With r²SCAN, we obtain for monoclinic In₄N₃P in Cm a mean radius of the first coordination shell around the indium site of 2.216 Å. Calculations on In2O3 in C2/m with r²SCAN yield a mean radius of the first coordination shell around the indium site of 2.234 Å.